First-principles data

rhombohedral C1 N1 Ti2 (R-3m), +1.6% strain applied along the [0001] axis; GFN1-xTB (tight binding); elastic strain energy 2.558 meV atom⁻¹; tension-positive uniaxial stress 5.052 GPa
Ga2AlPAs2 (I-4m2), +3% biaxial strain in the (001) plane, other dimensions held; GW (G0W0 from PBEsol); calculated band gap Eg 1.3 eV
ZnInGaTe4 (C2), -1.5% biaxial strain in the (001) plane; PBEsol; harmonic average of the effective mass of holes over crystal directions 0.169 m₀; elastic strain energy 3.475 meV atom⁻¹; average in-plane stress (tensile positive) -1.174 GPa
monoclinic Al4 As1 Ga4 N7 (Pm), under uniaxial strain of +1.6% in the [100] direction, other dimensions fixed; PBE; density of states within about 0.4 eV of the Fermi energy 0.054 states/eV per atom; elastic strain energy 2.685 meV atom⁻¹; tension-positive uniaxial stress 4.447 GPa